Simulation summary

C4Si (R3m), -1.2% uniaxial strain along [0001]
functional: r2SCAN
direction-averaged hole mass m$_h$ (harmonic mean): 0.516 m₀
strain energy E$_s$: 3.036 meV atom⁻¹
σ (uniaxial, tension positive): -10.56 GPa

Ba5As2OTe (P4/mmm)
functional: PBEsol
direction-averaged hole mass m$_h$ (harmonic mean): 0.250 m₀
isotropic shear modulus μ (Hill approximation): 20.87 GPa
modulus of elasticity (Hill average): 52.80 GPa
elastic constant C$_{11}$: 79.23 GPa
elastic constant C$_{12}$: 19.98 GPa

tetragonal GeTiO$_3$ (P4mm), under 16 GPa pressure
functional: PBEsol
direction-averaged hole mass m$_h$ (harmonic mean): 0.497 m₀

hexagonal WSSe (P$\bar{6}$m2), (0001) in-plane biaxial strain of +1%, no out-of-plane cell relaxation
functional: GFN1-xTB (tight binding)
remark: doubtful: it relaxed to a cell whose proportions differ from the given one's by over 8%
direction-averaged hole mass m$_h$ (harmonic mean): 1.152 m₀
strain energy E$_s$: 2.442 meV atom⁻¹
direction-averaged in-plane stress σ$_{ip}$ (positive for tension): 2.148 GPa